Hf3ZrS4Se4 (P2/m) / DD-r2SCANH / calculated maximum gap around the Fermi energy: 1.366 eV / calculated HOMO-LUMO gap: 1.366 eV
SrCa2Pd2 (P4/mbm, No. 127), point defect Ni(Pd), substituted fraction x = 1/12 / HSE06 hybrid DFT / near-Fermi-level density of states (DOS, window half-width ≈ 0.4 eV): 0.377 states/eV per atom
Zr3RuRh2 (P-3m1, No. 164), (10-10) facet, 8.0 Å thin film / HSE06 hybrid DFT / calculated electronic band gap: 0.00 eV
Pt3AuSb8 (R-3, No. 148), (0001) facet, 3.8 Å thin film / HSE06 hybrid DFT / calculated electronic band gap: 0.00 eV
TiTa2V3C3 (P3m1, No. 156), point defect N(C) (site 2 of 3), with 16.7% nitrogen / DFT (PBEsol) / near-Fermi-level density of states (DOS, window half-width ≈ 0.4 eV): 0.607 states/eV per atom
ScZrRh2 (Fm-3m, No. 225) / PET-OMat-S (machine-learned potential) / bulk elastic modulus: 149 GPa
Sc3AuAl2, (110) slab, around 10 angstroms thick, outermost aluminum swapped out for gallium / r2SCAN meta-GGA / vacuum work function: 4.00 eV
YPtAg, (010) slab, ≈14-Å-thick layer with the outermost Y substituted by Nd, indices in the ordered crystal's lattice basis / DFT (PBEsol) / calculated electronic band gap: 0.00 eV
Sr4PbSe5 (I4/m, No. 87), (100) facet, 14.7 Å thin film / PBEsol+D3 / electron affinity (EA): 2.11 eV
Y2CuTe (Cmcm), (010) surface, 11.2 Å film / WC / calculated electronic band gap: 0.00 eV
MgRh2NiN (P4/mmm, No. 123), point defect Mn(Ni), substituted fraction x = 1/6 / DFT (PBEsol) / a-axis lattice constant: 4.050 Å / c: 3.721 Å / mean dopant–neighbour distance over the 2 closest atoms: 1.882 Å / change in cell volume per atom: 0.379 %
SrNiF4 (Cmc2_1, No. 36) / PBEsol+DMFT (remark: not the ground state) / long-time d-shell moment in the paramagnet (maximum over sites): 1.931 Bohr magnetons / highest instantaneous on-site magnetic moment of the d electrons: 1.948 Bohr magnetons